First-principles data

| formula | system | theory | remark | shortest Al–Ni bond length between adsorbate and surface [Å] | shortest I–Ni bond length between adsorbate and surface [Å] | length of the longest Al-I bond within the adsorbed species [Å] |
|---|---|---|---|---|---|---|
| AlI3* on Al/Ni-terminated NiAl(110) precovered with 3.2 CH2CHCH2/nm² | supercell area of 0.94 nm² | rev-vdW-DF2 | the layer rearranges into a higher form than its reference, and a lower one may exist | 2.36 | 2.80 | 2.79 |